{"compound": "otherwise H-passivated Si(001)-(2×1) surface", "system": "band of the symmetric Ge-H stretch of GeH3 bonded to Ge (one mode per cell) at the reacting site after the step Ge2H6(g) → GeH3* + GeH3* (at neighbouring atoms of two dimers in one row (bare Si and bare Ge)), 2.4 nm² cell", "method": "rev-vdW-DF2", "remark": "the product may have lower forms", "ν̃_harm [cm⁻¹]": 2036}
{"compound": "star-C4 adsorbed on Al-terminated γ-TiAl(110)", "system": "star-C4: three bare carbon atoms around a fourth", "method": "optB88-vdW//rev-vdW-DF2", "remark": "the same calculation in rev-vdW-DF2 missed its lab check", "formation energy with CH4(g) and H2(g) as reference states [eV]": 5.18}
{"compound": "quartz (SiO2)", "space_group": "P3221, no. 154", "system": "C_O-C_O complex, charge -1, spin 1/2, about C1 symmetry, nucleus: C with 1 C at 1.48 Å and 2 Si at 1.80 to 1.82 Å, part of the defect, 1.48 Å from the atom with the most spin", "method": "r²SCAN on HSE06 geometries", "remark": "in a test radical the isotropic part was over 25% off the all-electron value", "carbon-13 contact hyperfine coupling [MHz]": 45.2, "dipolar ¹³C hyperfine coupling constant T (A∥ = a_iso + 2T) [MHz]": 34.0}
{"compound": "C2H4* on Si-terminated Mo3Si(110)", "method": "r²SCAN+rVV10//rev-vdW-DF2", "remark": "the same calculation in rev-vdW-DF2 missed its lab check on binding energies", "harmonic free energy of adsorption at 10 Pa and 200 °C [eV]": 0.35, "harmonic free energy of adsorption at 10 Pa and 300 °C [eV]": 0.59, "harmonic free energy of adsorption at 10 Pa and 400 °C [eV]": 0.84}
{"compound": "gas-phase dissociative ionization e⁻ + MeSO3H → SO2(OH)⁺ + CH3 + 2 e⁻", "system": "parent molecule: methanesulfonic acid", "method": "ωB97M-V//ωB97X-D3(BJ)", "remark": "not checked against measurements", "thermodynamic threshold energy at 0 K [eV]": 12.85}
{"compound": "amorphous multicomponent oxide with In, Ga and Zn cations in a mole ratio of 4:1:1", "system": "hydroxyl's O at interstitial H (charge -1; with two electrons trapped on metals)", "method": "LAK ΔSCF on r²SCAN geometries", "remark": "a learned potential made the glass; some sites may ionize in a larger cell; some sites aren't minima in HSE06; some sites include a lasting rearrangement of the glass; most sites are probably less stable than at charge +1", "1-sigma scatter of the oxygen 1s core-electron binding energy shift (ΔCEBE) across 16 sites [eV]": 0.49}
{"compound": "interstitial Ru atom in porous organosilicate glass (SiCOH) with two methyls per three Si atoms", "system": "mean over cells' lowest sites", "method": "PBEsol on r²SCAN geometries", "remark": "not checked against measurements; the glass is a bond-switching model", "E(0/−) - E_VBM [eV]": 4.65}
{"compound": "porous OSG (SiCOH) with CH3/Si = 2/3 (Si27C18O45H54 cell)", "system": "reaction Si-CH3 + HCl → Si-Cl + CH4 of one molecule with one Si-CH3 bond, mean over 3 typical bonds", "method": "r²SCAN on r²SCAN+rVV10 geometries", "remark": "the same calculation in r2SCAN+rVV10 missed its lab check on reaction energies; the glass is a bond-switching model", "overall reaction energy from the separated molecule and glass to the reacted glass and gaseous by-product (negative if exothermic) [eV]": -1.03}
{"compound": "bare TiN(100)", "system": "tricarbonyl(cycloheptatriene)molybdenum adsorbed on a full inhibitor layer of acetic acid (bound by AcOH → C2H3O2* + ½ H2; 5.6 per nm²), less one molecule per cell,, 1.78 nm² cell", "method": "r²SCAN+rVV10", "shortest distance from the molecule's O to the surface's Ti [Å]": 2.20, "vertical distance of the precursor's Mo above the undisturbed layer's highest heavy atom [Å]": 0.8, "net molecular charge in the adsorbed state (Bader partitioning) [e]": -0.10}
{"compound": "extra Ga atom in phosphosilicate glass with one P to eight Si", "system": "charge +3, Fermi level at mid-gap, mean over cells' lowest sites", "method": "DD-PBE0 on r²SCAN geometries", "remark": "not checked against measurements; the glass is a bond-switching model", "insertion energy relative to an isolated Ga atom [eV]": 0.44}
{"compound": "EtCpH* on Ru(10-11)", "system": "EtCpH: 1-ethylcyclopentadiene", "method": "rev-vdW-DF2", "nearest-neighbour C_ads–Ru_surf distance [Å]": 2.13, "nearest-neighbour H_ads–Ru_surf distance [Å]": 1.98, "longest C-C bond length in the adsorbate [Å]": 1.53, "C–H bond length in the adsorbate [Å]": 1.15}
{"compound": "α-Al2O3 (0001) (hydroxylated, bridging OH: 15.3 nm⁻²)", "system": "C atom (in C6H16HfN2; bonded to 3 H and N; one of 2 alike) of the adsorbed product of the step O-H* + O-Hf(NEtMe)3* → (O)2Hf(NEtMe)2* + HNEtMe (earlier: Hf(NEtMe)4 binds at O-H and loses NEtMe as HNEtMe), coverage 0.73 per nm²", "method": "r²SCAN+rVV10", "remark": "the product may have lower forms", "shortest C–H bond length [Å]": 1.09, "longest C–H bond length [Å]": 1.11, "bonded C–N distance [Å]": 1.45, "height above the topmost non-hydrogen atom of the adsorbate-free surface [Å]": 3.0}
{"compound": "adlayer of EtCp on Si-terminated CoSi2(111)", "system": "1.49 nm² cell", "method": "r²SCAN+rVV10//rev-vdW-DF2", "remark": "not checked against measurements; lies above a mixture of thinner and denser layers in rev-vdW-DF2", "ΔEf per adsorbate at 3.4 nm^-2 vs. CH4(g) and H2(g), mean [eV]": 7.44}
{"compound": "W", "space_group": "Im-3m, no. 229", "system": "step kink (step edge ∥ [001]) on the (110) surface, unreconstructed, from the vicinal (10 5 -1) surface with kinks 7.9 Å apart and terraces 6.7 Å wide, for the W atom with 8 neighbours within 3.28 Å", "method": "GGA-PBEsol", "outward relaxation perpendicular to the vicinal surface relative to the bulk-terminated position [Å]": -0.18, "average relative bond-length change Δd/d_bulk [%]": -2.9, "occupied d-band center relative to the Fermi level [eV]": -2.23}
{"compound": "wurtzite Ga0.75Sc0.25N with Lu on 12.5% of the cation sites", "system": "stress-free, one quasi-random Ga30Sc12Lu6N48 cell", "method": "r²SCAN+rVV10", "remark": "this method missed its lab check", "in-plane optical dielectric constant (perpendicular to c)": 5.81, "electronic contribution-only relative permittivity ε∞,33, 3 ∥ c": 6.02}
{"compound": "Ni at the Mo Σ3 (111) symmetric tilt GB with [1-10] tilt axis (bcc)", "system": "one solute atom per 0.69 nm²", "method": "GGA-PBEsol", "remark": "only its sign in r2SCAN was checked against measurements", "solute-induced change in the work of separation per solute atom in the Rice-Wang model, solute staying where cleavage leaves it (negative = embrittling) [eV]": 0.35}
{"compound": "WO2Cl2 + CO → WOCl2 + CO2 (O transfer, gas phase)", "method": "ωB97M-V//ωB97X-D3(BJ)", "Eckart transmission coefficient at 100 °C for the highest-energy transition state of the singlet path": 1, "Eckart transmission coefficient at 200 °C for the highest-energy transition state of the singlet path": 1, "Eckart transmission coefficient at 300 °C for the highest-energy transition state of the singlet path": 1, "Eckart transmission coefficient at 400 °C for the highest-energy transition state of the singlet path": 1}
{"compound": "hydroxylated monoclinic HfO2(-111), with 2.3 terminal OH and 2.3 bridging OH per nm²", "system": "Cl atom (bonded to Hf of the surface; accepting an H bond from O) of reacted Si(nPr)Cl3 (split into C3H7Cl2Si (on Hf and O) and Cl (on Hf)), coverage 0.76 per nm²", "method": "HSE06 ΔSCF on r²SCAN+rVV10 geometries", "remark": "its lab check passed, but had no case like this; other products may be lower", "EB(Cl 2p3/2) (adsorbate-free surface E_vac = 0, calibrated to one experimental line) [eV]": 202.82}
{"compound": "neutral Zn atom interacting with a second neutral Zn atom in vacuum", "system": "lowest electronic state found, head-on collision, by centre-of-mass energy", "method": "scalar-relativistic ωB97M-V", "remark": "not checked against measurements", "distance of closest approach at 1000 eV [Å]": 0.554, "distance of closest approach at 3000 eV [Å]": 0.3894}
{"compound": "dissociation of Ta(NH3)Br* into Ta(NH3)* and Br* on N-terminated ε-TaN(10-11)", "method": "RPBE//rev-vdW-DF2", "activation energy from the adsorbed reactant [eV]": 0.32}
{"compound": "rutile TiO2 supercell (8 formula units) containing 1 oxygen vacancy and 2 Al substituting for Ti", "system": "lowest arrangement found, (101) film at -1% biaxial strain, space group P1", "method": "GGA-PBEsol", "remark": "not checked against measurements", "E(strained) − E(stress-free) [meV per formula unit]": 6.0, "mean in-plane stress σ∥ (tension positive) [GPa]": -3.3}
{"compound": "the gas-phase reaction PH2(tBu) + NH3 → PH2(NH2) + isobutane", "method": "transition-state theory on ωB97M(2)//PBE0-D3(BJ)", "remark": "not checked against measurements; the barrier from the reactants' complex may be much higher", "log10 k_eff (s⁻¹) per molecule at 100 Pa co-reactant pressure and 200 °C": -29.8, "log10 k_eff (s⁻¹) per molecule at 100 Pa co-reactant pressure and 300 °C": -24.1, "log10 k_eff (s⁻¹) per molecule at 100 Pa co-reactant pressure and 400 °C": -20.2}
{"compound": "splitting of CH2CH* into co-products CH2* and CH* on the (111) face of copper", "method": "RPBE//rev-vdW-DF2", "remark": "not checked against measurements", "ΔrE for separately adsorbed species [eV]": 1.53}
{"compound": "Ir", "space_group": "Fm-3m, no. 225", "system": "Mg solute substituting for Ir at the edge dislocation with Burgers vector 1/2⟨110⟩, Burgers vector 1/2⟨110⟩, line along ⟨112⟩, glide plane (111), one defect per 9.4 Å of line", "method": "RPBE on PBEsol geometries", "remark": "the same calculation in r2SCAN missed its lab check in other metals", "Eb to the dislocation, positive if attractive [eV]": 0.75}
{"compound": "perovskite CaZrO3", "system": "(111) film at -2% biaxial strain, space group P21/c", "method": "r²SCAN+rVV10", "remark": "not checked against measurements", "calculated energy band gap [eV]": 4.53}
{"compound": "hydroxylated m-ZrO2(-111) with 4.5 × 10¹⁴ bridging OH/cm²", "system": "tricarbonyl(1,3-cyclohexadiene)ruthenium adsorbed, 1.33 nm² cell, gas at 10 Pa", "method": "transition-state theory on r²SCAN+rVV10", "remark": "not checked against measurements", "log₁₀ of the equilibrium fractional surface coverage of the undissociated molecule at 250 °C, reactions excluded": -6.7}
{"compound": "gas-phase ion-pair dissociation e⁻ + SnCl3(OH) → SnCl2(OH)⁺ + Cl⁻ + e⁻", "method": "PBE0-D3(BJ)//ωB97X-D3(BJ)", "remark": "not checked against measurements", "thermodynamic threshold energy at 0 K [eV]": 8.51}
{"compound": "amorphous hydrogenated silicon carbide (a-SiC:H) containing 42 at.% hydrogen (Si40C44H60 model)", "system": "reaction Si-C + H2 → Si-H + H-C of one molecule with one Si-C bond, at one 1.89 Å bond picked as typical, with the attacked Si bonded to 4 C, and the leaving C to 2 H and 2 Si at angles of 105°, 107° and 115° to the bond", "method": "transition-state theory on r²SCAN+rVV10", "remark": "not checked against measurements; the glass is a bond-switching model; may be several orders of magnitude too high; the highest of 2 saddles; no tunnelling or back reaction", "base-10 logarithm of the unimolecular rate constant in s⁻¹ for reaction of the pre-reactive complex at 25 °C": -38.4, "log10 per-bond rate (s⁻¹, equilibrated with 1 bar of gas, 25 °C)": -43.6}
{"compound": "the asymmetric 90° grain boundary (1 0 0)/(0 1 0) in δ-Ni2Si", "method": "r²SCAN + Landauer transport", "remark": "this method missed its lab check on pure metals' clean boundaries; a form of nearly equal energy has another resistance; may not be converged", "resistance-area product [fΩ m²]": 2.31, "average electron reflection coefficient, incident from the (1 0 0) grain [%]": 61.2, "average electron reflection coefficient, incident from the (0 1 0) grain [%]": 59.6, "G/A (Landauer) [×10¹⁵ S/m²]": 0.2609}
{"compound": "Mo/Pt(111) (single adatom)", "method": "r²SCAN+rVV10", "remark": "this method missed its lab check on metal adatoms; the program warned about an electronic state", "atomic adsorption energy with respect to the isolated atom (negative means binding) [eV]": -4.503}
{"compound": "gas-phase reaction Pt(CH2CHCH2)2 → Pt + CH2CHCH2CH2CHCH2", "method": "CCSD(T)//PBE0-D3(BJ)", "remark": "the same calculation in ωB97M-V missed its lab check on main-group barriers; the saddle lies below the separated products; the products need a change of spin", "enthalpy of activation at 298 K for a single step [kJ/mol]": 214.4}
{"compound": "Si–N bond-breaking reaction of Si(NH2)3-N(SiH3)2 (a cluster representing silicon nitride) with F⁻ and NH4⁺ in water", "system": "3 further explicit waters, etchant at 1 mol/L, its parts already together, associative path", "method": "r²SCAN-D4/SMD//B3LYP-D4", "remark": "this method missed its lab check; probably overstates the barrier, as another protonated group would leave first; ωB97M-V's Si-N barriers are far below those from measured etch rates", "overall free-energy barrier ΔG‡ (25 °C, largest climb from the reactants or any earlier minimum) [kJ/mol]": 61.8, "log10 of the pseudo-first-order Eyring rate constant per bond in s⁻¹ at 25 °C and 1 mol/L preassociated etchant": 2.0}